BiCoO₃ (P1) by r2SCAN+U → formation energy from the elements -1.2 eV per atom